Calculated properties

Crystal; Space group; Case; Method; Remark; Result; experimental value
ScZr₂P; Cmcm; (010) face, 10.4 Å film; MS-PBEl; doubtful: it includes the strain energy of another functional's geometry; surface energy 1.48 J/m²; -
MnCO₃ (manganous carbonate); P2/c; -; r²SCAN+rVV10; not the ground state; largest on-site spin moment 4.416 μ_B; MnCO3 (calcite, R-3c): ordered moment = 5 μB (for Mn)
Mg₆PSe₅; R3m; far pair; r²SCAN+rVV10; -; "total magnetization of the cell 2 μ_B; largest on-site spin moment 0.462 μ_B; pair interaction energy (negative = attractive) -0.049 eV"; -
H-type La2Si2O7; P-1; Y substituting for La (site 1 of 4), 1 in 8; PBEsol0; -; "calculated widest band gap in the vicinity of the Fermi level 7.330 eV; calculated HOMO-LUMO energy gap ΔEHL 7.330 eV"; -
La₂AuZn₄Al₃; P-4m2; Cd_Al (5-fold site), 1 in 12; r2SCAN; -; electronic DOS in a window of about ±0.4 eV centered on the Fermi energy 0.463 states/eV per atom; -
CoNiB₂; Pmc2₁; -; PET-OMat-S (machine-learned potential); -; ΔHf -0.30 eV atom⁻¹; -
MgZrPdZn; F-43m; (110) face, 13.7 Å film; r2SCAN; -; E_vac − EF 3.89 eV; -
CsAlTe2; C2/c; Se substituting for Te, 1 in 24; r2SCAN; -; energy of substitution -0.69 eV; -
YFeF6; Fm-3m; (001) surface, 12.3 Å film; PBEsol; -; VBM depth below vacuum 7.05 eV; -
HfMo₂Ga₂; P4/mbm; (101) face, 10.6 Å film; r2SCAN; -; electronic DOS in a window of about ±0.2 eV centered on the Fermi energy 0.507 states/eV per atom; -
tetragonal potassium tetrahydridoborate; -; (001) face, 9.8 Å film; TASK; doubtful; calculated Eg (direct) 7.168 eV; -
MnFePtNi₃; P4mm; (110) face, 3.7 Å film; HSE06; -; magnetic moment 1.78 μB per atom; -
Cs₂SnCl₂At₂; I4/mmm; Br_Cl, 1 in 10; HSE06; -; energy of substitution 0.28 eV; -
Nb₂Mo₂CN₃; P2/m; (110) face, 12.7 Å film; WC; -; electronic DOS in a window of about ±0.2 eV centered on the Fermi energy 0.510 states/eV per atom; -
Ra₂BiSb₃O₁₂; C2; -; r2SCAN; -; mixing enthalpy with respect to P-31m RaBi₂O₆ and P-31m RaSb₂O₆ 3.094 meV atom⁻¹; -
TaRu₂Fe; Fm-3m; -; r2SCAN; -; "spin polarization ratio near the Fermi energy -32.23 %; largest on-site spin moment 3.429 μ_B"; -
diamond-cubic germanium; Fd-3m; Mg_Ge, 1 in 54; PBEsol; -; electronic DOS in a window of about ±0.4 eV centered on the Fermi energy 0.116 states/eV per atom; -
Nb2Co2GaSb; I-42d; -; PBEsol; without LO-TO splitting; highest-frequency Γ mode without LO–TO splitting 296 1/cm; -
HfTi₄NbN₆; P4mm; Ti_Nb⁰, 48-atom cell, from the pure elements; rev-vdW-DF2; doubtful: it includes the strain energy of another functional's geometry; energy of formation -1.61 eV; -
In2AuCoSb2; R-3m; (11-20) surface, 4.4 Å film; HSE06; -; E_vac − EF 4.37 eV; -
Y₆As₃TeS₂; C2/m; Te_As⁰ (site 1 of 2), 36-atom cell; r2SCAN; -; electronic DOS in a window of about ±0.4 eV centered on the Fermi energy 0.340 states/eV per atom; -
ordered Sr₀.₂₅Ca₀.₇₅O₃; C2; -; PBEsol; -; ΔHf -1.49 eV atom⁻¹; -
ordered FeAsTe₀.₂₅Se₀.₇₅; P1; -; mBEEF; -; calculated E_gap 0.99 eV; -
Hf5Si3; P63/mcm; Ca substituting for Hf (15-fold site), 1 in 20; HSE06; -; electronic DOS in a window of about ±0.4 eV centered on the Fermi energy 0.351 states/eV per atom; -
Ir₂ZnGa; P4/mmm; (110) face, 6.4 Å film; PBEsol; -; electronic DOS in a window of about ±0.2 eV centered on the Fermi energy 0.739 states/eV per atom; -
MoWAu4; Amm2; -; r2SCAN; -; V/N 16.7 A^3/atom; -
Sn₂PtS₆; C2/m; ultrathin sheet, 2 layers; mBEEF; -; calculated E_gap 1.88 eV; -
PdNi₅; P-62m; (10-10) face, 7.5 Å film; MEAM (force field); -; surface energy 1.89 J/m²; -
Ca₆O₅F; C2/m; (010) face, 10.1 Å film; HSE06; doubtful: it includes the strain energy of another functional's geometry; surface energy 1.02 J/m²; -
stannite copper zinc tin selenide; -; Bi_Se, 1 in 16; PET-OMAD-S (machine-learned potential); -; energy of substitution 1.62 eV; -
MnNi₂S₆; C2/m; -; HSE06; -; magnetic moment 0.33 μB per atom; -
BaAuGa₂; R-3m; (11-20) face, 8.8 Å film; HSE06; -; E_vac − EF 2.87 eV; -